Within HISS, an O vacancy in the interfacial region between an amorphous Al2O3 film and the ZnO(11-20) substrate (ZnO side of interface 1, depth 2.3 Å, 4 Zn first neighbours) (remark: one site in one model; the same calculation in HSE06 missed its lab check) is found to have a +2/0 trap level above the ZnO valence band edge of 2.85 eV.